## copper cobaltite spinel, -0.8% (001) biaxial strain
DFT-PBE results
calculated VBM–CBM gap: 0.00 eV
experimental value: unstrained CuCo2O4 (spinel, Fd-3m): optical gap = 1.38 eV (powder, direct transition, 32 nm crystallites, diffuse reflectance)

## La3RuAl2O9 (P4/mmm)
DFT-PBE results
near-Fermi-level density of states (DOS, window half-width ≈ 0.4 eV): 0.193 states/eV per atom

## CsCl-type RbBr (Pm-3m), +0.75% uniaxial strain along [110]
DFT-PBEsol results
remark: doubtful
harmonic mean of the directional hole effective masses: 1.097 mₑ

## Ag3AsSe3 (R3c), -2% (0001) biaxial strain
PET-MAD-S 1.6 (machine-learned potential) results
E_strained − E_unstrained: 1.698 meV atom⁻¹
average in-plane stress (σxx + σyy)/2 (tensile > 0): -0.497 GPa

## vanadium(III) oxyfluoride (P2_1/c)
DFT-PBEsol results
volume per atom: 10.0 Å³/atom

## NdFeSi (P4/nmm), (001) biaxial strain, ε∥ = -4.5%, ε⊥ = 0
DFT-PBE results
remark: doubtful
calculated VBM–CBM gap: 0.00 eV

## BTO (Amm2)
HSEsol results
calculated VBM–CBM gap: 3.74 eV
experimental value: BaTiO3 (P4mm): band gap = 3.3 eV (n-type)

## ordered In0.75Ga0.25P (P-43m)
DFT-PBEsol results
Hill-averaged shear modulus GH: 35.73 GPa
aggregate Young's modulus Y (VRH): 91.68 GPa
second-order elastic constant C11: 102.3 GPa
second-order elastic constant C12: 54.52 GPa
second-order elastic constant C44: 46.80 GPa

## ordered Sn0.0625Si0.25Ge0.6875 (Pm), +2% (010) biaxial strain
DFT-HSE06 results
calculated VBM–CBM gap: 0.48 eV

## Ti2MoN3 (Immm)
MACE-MPA-0 (machine-learned potential) results
E_form: -1.28 eV per atom

## ordered W0.5Mo0.5Se2, isolated sheet, uniaxial strain of +3.6% in the sheet plane, transverse to the shortest primitive vector
DFT-HSE06 results
calculated Eg^dir: 1.911 eV

## Mn3FeGe2O8 (Imma)
PBE+U results
highest spin moment of any atom: 4.620 μB

## NbWS4, isolated sheet
DFT-r2SCAN results
remark: doubtful: it includes the strain energy of another functional's geometry
E_form: -1.03 eV per atom

## BiSbS3 (C2), (100) biaxial strain, ε∥ = +3.6%, ε⊥ = 0
DFT-r2SCAN results
CBM effective mass: 0.46 mₑ

## YAl2InN4 (P2/m)
DFT-PBEsol results
crystal density: 6.015 g/cc
average nearest-neighbor distance: 2.137 Å
a-axis lattice constant: 5.343 Å
b lattice parameter: 3.145 Å
cell length c: 5.443 Å
lattice angle β of the conventional cell: 108.7 degrees

## SnCd4STe4 (R3m)
DFT (LDA) results
near-Fermi-level density of states (DOS, window half-width ≈ 0.2 eV): 0.242 states/eV per atom